| Formula | System | Theory | Remark | in-plane lattice constant held at the single-layer value [Å] | Change in electrostatic potential difference across the slab (vacuum above minus vacuum below) [mV] | Switchable vertical polarization in 2D (half the absolute difference in areal dipole density between the two states) [pC/m] | τ_max for interlayer sliding [MPa] | Second-order 2D elastic constant C11 of a single sheet [N/m] | Second-order 2D elastic constant C12 of a single sheet [N/m] |
|---|---|---|---|---|---|---|---|---|---|
| two parallel MoSi₂N₄ layers sliding from AbBcBbA BcCaCcB to AbBcBbA CaAbAaC registry | vertical pressure Pz = 1 GPa, site labels in bottom-up order, uppercase anions | optB86b-vdW | not checked against measurements | 2.903 | -340.5 | 1.507 | 620 | 539.1 | 155.6 |